Computed values

Crystal & Symmetry & Functional & Bulk modulus [GPa] \\
\hline
monoclinic Na$_{4}$Cd$_{2}$S$_{2}$TeSe & Cm & PET-OMat-S (machine-learned potential) & 27 \\